Computed values

compound & symmetry & case & method & remark & result \\
\hline
Ta4VN5 & P-6m2 & -0.8% biaxial strain in the (0001) plane & PBE & - & average DOS within approximately ±0.2 eV of the Fermi level 0.059 states/eV per atom \\
CuSc2PbO6 & P-6m2 & - & PBE & - & average DOS within approximately ±0.2 eV of the Fermi level 0.310 states/eV per atom; spin polarization near E_F 31.55 %; largest local spin magnetic moment μ_spin 0.154 μ_B \\
PbIn & R-3m & - & LAK & - & average DOS within approximately ±0.2 eV of the Fermi level 0.465 states/eV per atom; average Fermi velocity 11.27 10⁵ m/s \\
ordered Ba0.5Ca0.5CrO3 & P4/mmm & -3% biaxial strain in the (001) plane, other dimensions held & PBEsol & not the ground state & average DOS within approximately ±0.2 eV of the Fermi level 0.660 states/eV per atom; spin polarization near E_F 62.78 %; direction-averaged in-plane stress σ_ip (positive for tension) -12.29 GPa \\
LaFe2TiO6 & P3m1 & - & LDA+U & - & average DOS within approximately ±0.2 eV of the Fermi level 0.206 states/eV per atom; spin polarization near E_F -100 %; largest local spin magnetic moment μ_spin 3.966 μ_B \\
C15 ZrV2 & Fd-3m & - & PBEsol & - & average DOS within approximately ±0.2 eV of the Fermi level 1.876 states/eV per atom \\
TiNiSi2 & P4/mmm & +2.4% uniaxial strain along [001], other dimensions held & PBEsol & - & average DOS within approximately ±0.2 eV of the Fermi level 0.502 states/eV per atom; average Fermi velocity 4.140 10⁵ m/s; total energy per atom referenced to zero strain 5.464 meV per atom; uniaxial tensile stress (negative in compression) 6.397 GPa \\
Nb2Si3C5 & R3m & - & revTPSS & - & average DOS within approximately ±0.2 eV of the Fermi level 0.356 states/eV per atom \\
Ba2TiNbO6 & P4/mmm & - & PBEsol+U & - & average DOS within approximately ±0.2 eV of the Fermi level 0.196 states/eV per atom \\
LiTiIr2 & Fm-3m & - & PBEsol & - & average DOS within approximately ±0.2 eV of the Fermi level 0.541 states/eV per atom; average Fermi velocity 5.801 10⁵ m/s \\
Fe4Co3Pd & Im-3m & +1.2% shear strain between [001] and [110] & LDA & - & average DOS within approximately ±0.2 eV of the Fermi level 1.110 states/eV per atom; spin polarization near E_F -72.62 %; largest local spin magnetic moment μ_spin 2.692 μ_B; total energy per atom referenced to zero strain 0.693 meV per atom; shear stress τ 1.690 GPa \\
Cd2PbP2 & P-4m2 & on the lattice of Mg2PbP2 & SCAN & - & average DOS within approximately ±0.2 eV of the Fermi level 0.419 states/eV per atom \\
TiW & Pm-3m & - & rSCAN & - & average DOS within approximately ±0.2 eV of the Fermi level 1.643 states/eV per atom; average Fermi velocity 4.534 10⁵ m/s \\
AlCu & P-6m2 & - & AM05 & - & average DOS within approximately ±0.2 eV of the Fermi level 0.240 states/eV per atom; average Fermi velocity 8.258 10⁵ m/s \\
L12 Pt3In & - & - & PBE & doubtful & average DOS within approximately ±0.2 eV of the Fermi level 0.739 states/eV per atom \\
ordered TiS0.5Se1.5 & P3m1 & - & LDA & - & average DOS within approximately ±0.2 eV of the Fermi level 0.308 states/eV per atom \\
Zr4C3 & R-3m & - & PBEsol & - & average DOS within approximately ±0.2 eV of the Fermi level 0.430 states/eV per atom \\
AuAg & Pm & - & LDA (VWN) & - & average DOS within approximately ±0.2 eV of the Fermi level 0.259 states/eV per atom \\
Zr5C2N3 & C2/m & +1.5% uniaxial strain along [100] & LDA & - & average DOS within approximately ±0.2 eV of the Fermi level 0.285 states/eV per atom \\
V4CN3 & Pm-3m & -1.2% uniaxial strain along [001] & PBEsol & - & average DOS within approximately ±0.2 eV of the Fermi level 0.709 states/eV per atom; uniaxial tensile stress (negative in compression) -9.013 GPa \\
ZrReS4 & P-6m2 & - & r²SCAN & - & average DOS within approximately ±0.2 eV of the Fermi level 0.498 states/eV per atom; spin polarization near E_F 34.58 %; largest local spin magnetic moment μ_spin 0.104 μ_B \\
HfSiCSn & Pmm2 & - & PBEsol & - & average DOS within approximately ±0.2 eV of the Fermi level 0.719 states/eV per atom \\
BaRu2P2 & I4/mmm & - & revPBE & - & average DOS within approximately ±0.2 eV of the Fermi level 0.346 states/eV per atom \\
TaNb4N5 & R-3m & - & PBE & doubtful & average DOS within approximately ±0.2 eV of the Fermi level 0.428 states/eV per atom \\
MoReSe4 & - & sheet & PW91 & - & average DOS within approximately ±0.2 eV of the Fermi level 0.484 states/eV per atom \\
CoPtNi2Si4 & Pm & - & LDA & - & average DOS within approximately ±0.2 eV of the Fermi level 0.295 states/eV per atom \\
vanadium monoselenide & P63/mmc & - & r²SCAN & not the ground state & average DOS within approximately ±0.2 eV of the Fermi level 0.298 states/eV per atom; average Fermi velocity 4.073 10⁵ m/s; spin polarization near E_F -10.42 %; largest local spin magnetic moment μ_spin 2.377 μ_B \\
SiMoN2 & P3m1 & - & PBE & - & average DOS within approximately ±0.2 eV of the Fermi level 0.116 states/eV per atom \\
TiNbC2 & R-3m & - & AM05 & - & average DOS within approximately ±0.2 eV of the Fermi level 0.321 states/eV per atom; average Fermi velocity 6.076 10⁵ m/s \\
MgAg3 & Cmmm & - & AM05 & - & average DOS within approximately ±0.2 eV of the Fermi level 0.283 states/eV per atom; average Fermi velocity 11.09 10⁵ m/s \\
ordered Ge1.5Si0.5C & P3m1 & at 1 GPa & rVV10 & - & average DOS within approximately ±0.2 eV of the Fermi level 0.289 states/eV per atom \\
face-centered cubic thallium metal & - & +4.5% shear strain between [001] and [110] & WC & - & average DOS within approximately ±0.2 eV of the Fermi level 0.547 states/eV per atom; average Fermi velocity 11.39 10⁵ m/s; total energy per atom referenced to zero strain 0.864 meV per atom; shear stress τ 0.370 GPa \\